Simulation summary

crystal, symmetry, case, functional, remark, specific surface energy [J m-2]
Cl6K2LiSc, I4/m, "(100) surface, 3.4 Å slab", MACE-MPA-0+D3(BJ) (machine-learned potential), -, 0.4
Cs2I4Mg, I4/mmm, "(100) surface, 8.7 Å slab", PBEsol+D3, doubtful: it includes the strain energy of another functional's geometry, 0.3
Cu2HfSc3, P4mm, "(110) surface, 6.7 Å slab", r²SCAN, doubtful, 1.4
CuRhTi, I4mm, "(110) surface, 4.4 Å slab", HSE03, doubtful: it includes the strain energy of another functional's geometry, 1.9
CoPd2Ni5, Immm, "(001) surface, 15.0 Å film", EAM (force field), -, 2.2
AuCa5Zn4, P4/mmm, "(110) surface, 5.1 Å slab", SG4, doubtful: it includes the strain energy of another functional's geometry, 0.7
AuAgIn, I4mm, "(110) surface, 11.2 Å film", r²SCAN, doubtful: it includes the strain energy of another functional's geometry, 0.5
Ba5Sb4, Cmce, "(001) surface, 4.5 Å slab", LDA, doubtful: it includes the strain energy of another functional's geometry, 0.6
TiPdNiGa, F-43m, "(110) surface, 4.2 Å film", r²SCAN, -, 1.6
B3W2, Imm2, "(100) surface, 6.1 Å slab", HSE06, doubtful: it includes the strain energy of another functional's geometry, 3.6
Bi2PY3, P-3m1, "(10-10) surface, 7.3 Å slab", r²SCAN, doubtful: it includes the strain energy of another functional's geometry, 1.3
CuMg4Pt5, P4/mmm, "(101) surface, 11.6 Å slab", PBEsol, -, 2.0
Al2InNP2, I-4m2, "(100) surface, 7.5 Å slab", MACE-MPA-0+D3(BJ) (machine-learned potential), -, 0.9
Hf2Zr3N4, P-3m1, "(10-10) surface, 8.3 Å film", r2SCAN+SOC, doubtful: it includes the strain energy of another functional's geometry, 2.5
CoCu2Pt, I4/mmm, "(100) surface, 3.6 Å slab", PET-OMat-S (machine-learned potential), -, 1.8
Ba3Ca, P4/mmm, "(110) surface, 13.5 Å slab", PBEsol, -, 0.4
AgHg2InS4, Cm, "(010) surface, 4.1 Å film", PET-MAD-S 1.6+D3(BJ) (machine-learned potential), -, 0.4
As2Ca2Ra, P-3m1, "(11-20) surface, 7.3 Å slab", r²SCAN, -, 0.8
AgY5, P4/mmm, "(110) surface, 7.5 Å slab", r²SCAN, -, 1.0
CrPPd, P-62m, "(10-10) surface, 10.9 Å slab", HSE06, doubtful: it includes the strain energy of another functional's geometry, 1.3
Ba5Ca, Amm2, "(010) surface, 6.4 Å slab", LDA, "doubtful: the cells may differ in a second way, such as a distortion that only some of them made, so their differences needn't come from the stated change", 0.7
Ir2Ni, Pnma, "(001) surface, 11.8 Å slab", PBEsol, -, 2.8
Pt5Ni4, C2/m, "(001) surface, 22.7 Å film", PET-OMat-S (machine-learned potential), -, 1.9
CaMgPd, Pnma, "(010) surface, 8.6 Å film", PBEsol, -, 1.0